Calculated properties

In4Al4NAs7 [R3m], at 2 GPa by HISS -> calculated energy gap 0.37 eV